Calculated properties

[r²SCAN molecular dynamics] initially bare GaAs(110), then modified (added Cl: 8.9 per nm²), recoil ejection of GaCl3 from the surface, kick along the outward normal to the group GaCl3 as a whole, which has 1 Ga-Cl bond to the surface and whose Ga lies 1.78 Å below the highest atom, 1.35 nm² cell at 0 K, one trajectory after a recoil of 0.6829 eV: local moment μ(GaCl3) (within atomic spheres, t = 60.88 fs) = 0.00 μB, local moment μ(GaCl3) (within atomic spheres, t = 136.79 fs) = 0.00 μB, local moment μ(GaCl3) (within atomic spheres, t = 226.1 fs) = 0.00 μB, local moment μ(GaCl3) (within atomic spheres, t = 333.27 fs) = 0.00 μB, local moment μ(GaCl3) (within atomic spheres, t = 471.7 fs) = 0.00 μB